Simulation summary

Crystal  Symmetry  System  Functional  Remark  Result  experiment
L12 HfPt3  Pm-3m, cubic  ε_biax = -0.75% in the (001) plane  r2SCAN  -  theoretical density 19.87 g/cm³; mean NN distance 2.812 Å; shortest Hf nearest-neighbour distance 2.812 Å; maximum distance from Hf to its first-shell neighbors 2.833 Å; ε_⊥ (normal to the (001) plane) 0.724 %  -
Ba2LuFeO6  Fm-3m, cubic  -  LC-ωPBE  not the ground state  G_VRH 99.30 GPa; Young's modulus E in the Hill approximation 247.8 GPa; elastic stiffness constant C11 302.8 GPa; elastic stiffness constant C12 93.95 GPa; elastic stiffness constant C44 96.03 GPa; maximum spin magnetic moment on a single atom 2.607 μ_B  -
AgLi4NBr2  R-3m, rhombohedral  same cell size and shape as NaLi4NBr2  PBE0-1/3  -  lowest zone-centre optic mode frequency (negative when imaginary) 51.20 1/cm  -
LiNaNb2O6  Pmm2, orthorhombic  -  r2SCAN  doubtful  CBM effective mass 0.50 m0  -
NiCuAl2  P4/mmm  -  BEEF-vdW  without LO-TO splitting  top zone-centre optical mode 334 1/cm  -
BaAgGe3  Fmm2, orthorhombic  -  HSE06  -  calculated energy band gap 0.0 eV  -
LiYPdSn  F-43m, cubic  -  LDA  -  atomic volume 18 A^3/atom  -
TaTiWMo  P4mm  -  LDA  -  average DOS within approximately ±0.2 eV of the Fermi level 1.168 states/eV per atom; mean Fermi speed 4.778 10⁵ m/s  -
zinc metagermanate ilmenite  -  ε_biax = -1.2% in the (0001) plane  PBEsol  -  atomic volume 10 A^3/atom  -
Hf3TaN3  R3m, rhombohedral  -  PBEsol  -  E_form -1.4 eV/atom  -
Cr2Ni3Pt3  Fmmm  -  HSE06  doubtful: the cell isn't fully relaxed  bulk modulus 159 GPa  -
BaAu3  R-3m, rhombohedral  -  PBEsol  -  bulk modulus 61 GPa  -
PtTi2S3Se3  P3m1  -  rVV10  -  elastic stiffness constant C33 37.49 GPa; elastic stiffness constant C44 13.93 GPa; Voigt-Reuss-Hill Poisson ratio ν_VRH 0.254  -
Na2HgSe2  I4/mmm, tetragonal  -  HSE06  -  calculated energy band gap 2.0 eV  -
As4Se4IBr3  Cm, monoclinic  -  HSE06+D3(BJ)  -  E_form -0.3 eV/atom  -
rubidium azide  R-3m, rhombohedral  -  PBEsol  -  CBM effective mass 0.97 m0  -
SrZn2PbTeSe3  Pm  -  vdW-DF3-opt1  -  calculated smallest direct gap 1.336 eV  -
HfSnS2Se2  P-3m1, trigonal  -  r2SCAN+D3(BJ)  -  lattice parameter a 3.707 Å; lattice parameter c 12.11 Å; theoretical density 5.985 g/cm³; mean NN distance 2.620 Å; average distance from Sn to its 6 nearest neighbors 2.583 Å  -
Al2AsSb  R3m, rhombohedral  -  PBEsol  -  bulk modulus 61 GPa  -
GeS2  I-42d  +1.5% biaxial strain in the (001) plane  HISS  -  lowest zone-centre optic mode frequency (negative when imaginary) 101.7 1/cm  -
Pd2InAl  P4/mmm, tetragonal  -  mBEEF  -  E_form -0.8 eV/atom  -
BaCaGa4O8  Imm2, orthorhombic  at 5 gigapascals  r2SCAN+D3(BJ)-ATM  -  average ε_∞ 3.353; polarization-averaged long-wavelength refractive index 1.831  -
2H-SiC  P63mc  +0.75% biaxial strain in the (11-20) plane  HSE06  -  calculated smallest direct gap 5.076 eV  unstrained SiC (3C, F-43m): smallest direct gap = 6.0 eV (298 K)
Zn2AlBiO6  R3, rhombohedral  -  r2SCAN+D4  doubtful  average ε_∞ 5.083; polarization-averaged long-wavelength refractive index 2.255  -
TiAu2  I4/mmm, tetragonal  +2.4% biaxial (100) strain at constant perpendicular cell length  r2SCAN  -  average DOS within approximately ±0.2 eV of the Fermi level 0.477 states/eV per atom; mean Fermi speed 3.427 10⁵ m/s; near-E_F spin polarization 41.15 %; maximum spin magnetic moment on a single atom 0.552 μ_B; total energy per atom referenced to zero strain 19.59 meV/atom; half-trace of the in-plane stress tensor (compression negative) 7.233 GPa  -
Sr6S5Se  C2/m, monoclinic  -  PBEsol  doubtful  CBM effective mass 0.40 m0  -
MgPtPdSi  F-43m  -  HSE06  -  E_form -0.8 eV/atom  -
HfRh4Zn2Ga  P4/mmm, tetragonal  -  SCAN  -  atomic volume 14 A^3/atom  -
TaVNi6  Cmmm, orthorhombic  +3% uniaxial strain parallel to [100]  r2SCAN  -  lattice parameter a 5.171 Å; unit-cell edge length b 7.152 Å; lattice parameter c 5.020 Å; theoretical density 10.45 g/cm³; mean NN distance 2.476 Å; shortest V nearest-neighbour distance 2.510 Å  -
NaAlSe2O8  C2/m, monoclinic  -  PBEsol  -  static dielectric constant 8  -
ScInN2  R3m  +0.75% uniaxial strain along [0001]  rSCAN  -  calculated smallest direct gap 1.631 eV  -
RbVBr6  C2/m, monoclinic  -  HSE06  doubtful  CBM effective mass 1.76 m0  -